Mn$_{3}$RhO$_{6}$ (space group No. 1) was studied in r2SCAN+U, where its calculated electronic band gap equals 0.00 eV. tantalum(V) iodide (space group No. 194) was studied in hybrid DFT (HSE06), where its calculated electronic band gap equals 2.21 eV. Within HSEsol, Na$_{3}$AuSe$_{2}$ (space group No. 167) is found to have a calculated electronic band gap of 2.87 eV. monoclinic gallium(II) telluride was studied in hybrid DFT (HSE06), where its calculated electronic band gap equals 1.72 eV. As measured, GaTe (C2/m) has a band gap of 1.8 eV (layered, 0 K). Within hybrid DFT (HSE06), LiLaC$_{4}$ (space group No. 5) is found to have a calculated electronic band gap of 3.17 eV. Within hybrid DFT (HSE06), BaThCl$_{6}$ (space group No. 84) is found to have a calculated electronic band gap of 6.07 eV. Within hybrid DFT (HSE06), CuNi$_{2}$O$_{3}$ (space group No. 12) is found to have a calculated electronic band gap of 3.20 eV. Within DFT (r2SCAN), Na2Cu2ZrS4 (space group C2/m) is found to have a calculated electronic band gap of 0.11 eV. Within DFT (r2SCAN), Lu$_{2}$AsO$_{2}$ (space group No. 139) (without spin polarization) is found to have a calculated electronic band gap of 0.00 eV. NaLiS (space group Pnma) was studied in hybrid DFT (HSE06), where its calculated electronic band gap equals 4.41 eV. Within DFT (r2SCAN), SrWTeO$_{6}$ (space group No. 113) is found to have a calculated electronic band gap of 3.91 eV. tungsten(V) oxytrichloride (space group No. 71) was studied in hybrid DFT (HSE06), where its calculated electronic band gap equals 1.16 eV. Within DFT (r2SCAN), ZrMn$_{2}$FePt$_{4}$ (space group No. 123) is found to have a calculated electronic band gap of 0.00 eV. Cu$_{3}$Zn(OH)$_{6}$Cl$_{2}$ (space group No. 166) was studied in DFT (r2SCAN), where its calculated electronic band gap equals 1.24 eV. Within DFT (r2SCAN), NbNBr (space group No. 166) is found to have a calculated electronic band gap of 0.00 eV. Within DFT-PBE, Y$_{2}$O$_{2}$(TeO$_{3}$) (space group No. 4) is found to have a calculated electronic band gap of 3.48 eV. Li$_{3}$OF (space group No. 161) was studied in hybrid DFT (HSE06), where its calculated electronic band gap equals 6.70 eV. Within DFT (r2SCAN), sodium tantalum oxide (space group No. 148) (without spin polarization) is found to have a calculated electronic band gap of 5.24 eV. Experiment gives NaTaO3 (perovskite) a band gap of 4.0 eV (approximate value). Hf$_{6}$NiAl$_{2}$ (space group No. 189) was studied in DFT (r2SCAN), where its calculated electronic band gap equals 0.00 eV. Within GW (G0W0 from r2SCAN), K$_{2}$AgVS$_{4}$ (space group No. 70) (start: r²SCAN) is found to have a calculated electronic band gap of 2.74 eV. NaBaSb (space group No. 189) was studied in an optimally tuned hybrid with spin-orbit coupling, where its calculated electronic band gap equals 1.41 eV. Cs$_{2}$LiVS$_{4}$ (space group No. 70) was studied in DFT-PBE, where its calculated electronic band gap equals 1.63 eV. SrTiWO$_{6}$ (space group No. 216) was studied in hybrid DFT (HSE06), where its calculated electronic band gap equals 2.54 eV. Within HSEsol, TlGaF$_{4}$ (space group No. 127) is found to have a calculated electronic band gap of 5.36 eV. Within hybrid DFT (HSE06), K$_{3}$Ag$_{2}$O$_{4}$ (space group No. 12) is found to have a calculated electronic band gap of 2.13 eV. Lu$_{2}$CuPS$_{2}$ (space group No. 5) was studied in DFT (r2SCAN), where its calculated electronic band gap equals 0.41 eV. magnesium tetrahydroaluminate (space group No. 3) was studied in hybrid DFT (HSE06), where its calculated electronic band gap equals 4.76 eV. Within DD-RSH-CAM with spin-orbit coupling, ordered RaI$_{0.5}$Br$_{1.5}$ (space group No. 31) is found to have a calculated electronic band gap of 5.93 eV. Within hybrid DFT (HSE06), Ag$_{2}$Au$_{4}$S$_{3}$ (space group No. 164) is found to have a calculated electronic band gap of 2.91 eV. Cu2B2SeS3 (space group C2) was studied in hybrid DFT (HSE06), where its calculated electronic band gap equals 2.54 eV. Within DFT-PBE, CsNaPb3F8 (space group Pm-3m) is found to have a calculated electronic band gap of 4.46 eV. Within GW (G0W0 from r2SCAN), RhNbO$_{4}$ (space group No. 109) (start: r²SCAN) is found to have a calculated electronic band gap of 1.94 eV.